| Formula | Space group | Theory | Average Bader charge of Sc [e] | Average Bader charge of Mg [e] | Average Bader charge of Ni [e] | Average Bader charge of Ru [e] |
|---|---|---|---|---|---|---|
| ScMgNiRu | F$\bar{4}$3m, cubic | r2SCAN | 1.48 | 1.56 | -1.18 | -1.86 |